Computed values

LDA run on InGaSeTe in C2, (100) surface, 4.2 Å film finished: conduction band minimum below the vacuum level = 4.22 eV
PBE run on Y2Sc4O9 in R3, neutral Sc-site vacancy (5-fold site), 60-atom host supercell, chemical potentials taken from the elemental phases (remark: doubtful: it includes the strain energy of another functional's geometry) finished: formation enthalpy = 11.40 eV